Formula	Symmetry	Case	Functional	Remark	Result
MgGaInO4	R3m	+1.6% biaxial strain in the (0001) plane, other dimensions held	revTPSS	-	energy relative to the unstrained cell 5.860 meV/atom; mean in-plane stress, positive in tension 5.504 GPa
beta-quartz-type AlPO4	-	+2% biaxial strain in the (0001) plane, other dimensions held	r²SCAN	-	energy relative to the unstrained cell 8.249 meV/atom; mean in-plane stress, positive in tension 4.995 GPa
TlBiF6	Fm-3m	+2.4% uniaxial strain along [001], other dimensions held	PET-OMat-S (machine-learned potential)	-	energy relative to the unstrained cell 6.085 meV/atom; uniaxial stress, positive in tension 3.510 GPa
Zr2PtS6	P-31m	-1% biaxial strain in the (0001) plane	vdW-DF3-opt1	-	energy relative to the unstrained cell 1.783 meV/atom; mean in-plane stress, positive in tension -1.285 GPa
CrB-type MnB	-	-1.6% biaxial strain in the (010) plane	PET-OMat-S (machine-learned potential)	-	energy relative to the unstrained cell 6.608 meV/atom; mean in-plane stress, positive in tension -7.713 GPa
ordered Ga0.6Al0.4As	I-4m2	+1% biaxial strain in the (001) plane	PBEsol	-	energy relative to the unstrained cell 1.460 meV/atom; mean in-plane stress, positive in tension 1.074 GPa
CoGd6Te2	P-62m	-3% uniaxial strain along [0001], other dimensions held	MACE-MPA-0 (machine-learned potential)	-	energy relative to the unstrained cell 8.343 meV/atom; uniaxial stress, positive in tension -3.417 GPa
Ga4NP2As	Cm	+1.5% uniaxial strain along [001]	SOGGA	-	energy relative to the unstrained cell 1.735 meV/atom; uniaxial stress, positive in tension 2.077 GPa
SrCuO2	Cmcm	+2% uniaxial strain along [010], other dimensions held	MACE-MPA-0 (machine-learned potential)	-	energy relative to the unstrained cell 2.684 meV/atom; uniaxial stress, positive in tension 3.062 GPa
K3AsP2	C2/c	+0.8% uniaxial strain along [100]	PET-MAD-S 1.6 (machine-learned potential)	-	energy relative to the unstrained cell 0.092 meV/atom; uniaxial stress, positive in tension 0.113 GPa
WO3	Pm-3m	+1.5% shear strain between [110] and [001]	PBEsol	-	energy relative to the unstrained cell 0.542 meV/atom; shear stress 1.050 GPa
C20H19NO4	P-1	-3.6% biaxial strain in the (010) plane, other dimensions held	rVV10	-	energy relative to the unstrained cell 2.127 meV/atom; mean in-plane stress, positive in tension -1.286 GPa
Ta6PdPt	Pm-3	+0.8% uniaxial strain along [111]	SevenNet-0 (machine-learned potential)	-	energy relative to the unstrained cell 0.204 meV/atom; uniaxial stress, positive in tension 0.477 GPa
BiZnAg	C2/m	-1.2% biaxial strain in the (010) plane	PET-OMat-S (machine-learned potential)	-	energy relative to the unstrained cell 1.333 meV/atom; mean in-plane stress, positive in tension -0.816 GPa
NiCoB	Aem2	-1.5% biaxial strain in the (100) plane	PET-OMat-S (machine-learned potential)	-	energy relative to the unstrained cell 5.785 meV/atom; mean in-plane stress, positive in tension -7.240 GPa
Pb2SeS	P4/mmm	-0.75% biaxial strain in the (001) plane	LDA	-	energy relative to the unstrained cell 1.587 meV/atom; mean in-plane stress, positive in tension -1.294 GPa
AlScYLaO6	R3	-1.5% uniaxial strain along [11-20], other dimensions held	r²SCAN	-	energy relative to the unstrained cell 2.910 meV/atom; uniaxial stress, positive in tension -4.670 GPa
HfPtGe	Pnma	+1.5% biaxial strain in the (010) plane, other dimensions held	HSE06	-	energy relative to the unstrained cell 9.931 meV/atom; mean in-plane stress, positive in tension 6.081 GPa
ZnIn2SiO4	C2/m	+1.5% biaxial strain in the (001) plane	PET-MAD-S 1.6 (machine-learned potential)	-	energy relative to the unstrained cell 5.437 meV/atom; mean in-plane stress, positive in tension 4.778 GPa
gupeiite (Fe3Si)	-	-4.5% uniaxial strain along [111], other dimensions held	SevenNet-0 (machine-learned potential)	-	energy relative to the unstrained cell 27.97 meV/atom; uniaxial stress, positive in tension -19.93 GPa
Ga9Mn3Y	C2/m	+3% uniaxial strain along [001], other dimensions held	r²SCAN	doubtful	energy relative to the unstrained cell 5.554 meV/atom; uniaxial stress, positive in tension 3.404 GPa
MoCr2C	Cmcm	-0.75% uniaxial strain along [100]	PET-OMat-S (machine-learned potential)	-	energy relative to the unstrained cell 0.500 meV/atom; uniaxial stress, positive in tension -2.028 GPa
AlTiO3	R-3	+1.5% biaxial strain in the (0001) plane	MACE-MPA-0 (machine-learned potential)	-	energy relative to the unstrained cell 5.118 meV/atom; mean in-plane stress, positive in tension 5.489 GPa
TiS2	-	sheet, +1% biaxial strain in its plane	SevenNet-l3i5 (machine-learned potential)	-	energy relative to the unstrained cell 1.856 meV/atom; mean in-plane stress, positive in tension 0.864 N/m
Sn2PbBaO6	Pmm2	-1.5% biaxial strain in the (010) plane	PBEsol	-	energy relative to the unstrained cell 6.447 meV/atom; mean in-plane stress, positive in tension -4.803 GPa
MgAu3	I4/mmm	+1% uniaxial strain along [001]	EAM (force field)	-	energy relative to the unstrained cell 0.215 meV/atom; uniaxial stress, positive in tension 0.408 GPa
AlGaIn2Sb4	Amm2	+1% biaxial strain in the (001) plane	r²SCAN	-	energy relative to the unstrained cell 1.452 meV/atom; mean in-plane stress, positive in tension 0.726 GPa
Mo2Nb2CN3	P3m1	+2.4% uniaxial strain along [0001], other dimensions held	MACE-MPA-0 (machine-learned potential)	-	energy relative to the unstrained cell 12.12 meV/atom; uniaxial stress, positive in tension 14.79 GPa
Ga5Al2P3Sb4	R3m	+3% biaxial strain in the (0001) plane	r²SCAN	-	energy relative to the unstrained cell 18.71 meV/atom; mean in-plane stress, positive in tension 3.848 GPa
AgKO2	Pmmm	-1% biaxial strain in the (001) plane	PET-MAD-S 1.6 (machine-learned potential)	-	energy relative to the unstrained cell 1.365 meV/atom; mean in-plane stress, positive in tension -1.426 GPa
InAu2Fe	Pmmm	-1.5% uniaxial strain along [100]	PET-OMat-S (machine-learned potential)	-	energy relative to the unstrained cell 0.493 meV/atom; uniaxial stress, positive in tension -0.561 GPa
SiO2	Ia-3d	+1.5% biaxial strain in the (111) plane	r²SCAN	-	energy relative to the unstrained cell 3.459 meV/atom; mean in-plane stress, positive in tension 2.235 GPa